First-principles data

Ag₃Hg(AsO₄)Te in P2₁3, No. 198 by DFT-r2SCAN => enthalpy of formation -0.65 eV per atom
NaHf₅Ge₅Sb₅ in P4/nmm, No. 129 by r2SCAN+rVV10 => enthalpy of formation -0.53 eV per atom
Ca4(CN2)N2 in Pnma by r2SCAN+rVV10 => enthalpy of formation -1.02 eV per atom
BaHfSe₃ in Cmcm, No. 63 by r2SCAN+rVV10 => enthalpy of formation -1.91 eV per atom
Bi₆Zn₂Te₄Se₂S₅ in P3m1, No. 156 by r2SCAN+rVV10 => enthalpy of formation -0.42 eV per atom
Th3Sc3Zr4Pt7Au3Pb7Sn3 in P3m1 by r2SCAN+rVV10 => enthalpy of formation -0.75 eV per atom
Mo₃₆B₃₆H in I4̄m2, No. 119, no spin by DFT-r2SCAN => enthalpy of formation -0.50 eV per atom
AgAu₂ScGa₂O₆ in C2/m, No. 12 by DFT-r2SCAN => enthalpy of formation -1.72 eV per atom